Crystal	Space group	System	Functional	Remark	Result
Hg4S2SeTe	Pmm2, No. 25	-	r2SCAN	-	cell length a 4.352 angstrom; unit cell dimension b 8.711 angstrom; lattice parameter c 6.144 angstrom
Sc2CoSiGe	C2/m, No. 12	Zr-on-Sc substitution (6-fold site), 1/12 substitution	r2SCAN	-	substitution energy E_sub 0.08 eV
Pd12Ag3Ge	P4/mmm, No. 123	neutral Ge-on-Pd antisite defect (site 2 of 5), 32-atom simulation cell, with respect to the elemental phases	r2SCAN	-	formation energy -0.58 eV
KAg2VO4(100)	I-42m, No. 121	8.7 Å slab	r2SCAN	-	E_vac − E_CBM 4.03 eV
MnRh2Ga(110)	Fm-3m, No. 225	4.2 Å slab	HISS	doubtful	net magnetic moment μ 1.32 μB per atom
TaW(110)	Fd-3m, No. 227	9.1 Å slab	v2-sregTM	-	vacuum work function 4.87 eV
Sr4Pd6Cu2SnSb7	P1, No. 1	near configuration	PET-OMat-S (machine-learned potential)	doubtful: the cells may differ in a second way, such as a distortion that only some of them made, so their differences needn't come from the stated change	E(pair) − E(isolated defects) -0.070 eV
VW2Cr3(110)	P4/mmm, No. 123	8.4 Å slab	r2SCAN	-	⟨dNN⟩ 2.496 angstrom; slab thickness d between the centres of the outermost atoms 6.267 angstrom; shortest interatomic distance 2.454 angstrom